Within PBE, the (10-10) surface of Al6C3SeS2 (space group P31m) (5.2 Å film) is found to have an ionization energy of 4.32 eV. Within r²SCAN, Zr substituting for Sn (site 1 of 2) in a sheet of Sn3Se2S4 (1 in 12) is found to have an ionization energy of 6.84 eV. A sheet of InGaSeTe (space group Cm) (2 layers) was studied in LDA (remark: doubtful), where its ionization energy equals 5.20 eV. Within r²SCAN, the (10-10) surface of PbCdTe2 (space group R-3m) (3.9 Å film) is found to have an ionization energy of 4.35 eV. Within PBE, the (001) surface of alpha-PbO2-type SnO2 (space group Pbcn) (13.1 Å film) is found to have an ionization energy of 7.10 eV. As measured, SnO2 (P42/mnm) has an ionisation energy of 7.9 eV (valence band maximum relative to vacuum). Within PBE, a sheet of WMoS4 (space group Pmma) (2 layers) is found to have an ionization energy of 5.37 eV. Within PW91, the (001) surface of stishovite (SiO2) (space group P42/mnm) (8.1 Å film) is found to have an ionization energy of 6.91 eV. Experiment gives SiO2 (amorphous) an ionisation energy of 9.4 eV. Within PBE+D3(BJ), a sheet of beta-PbO (space group Pbcm) (2 layers) is found to have an ionization energy of 4.70 eV.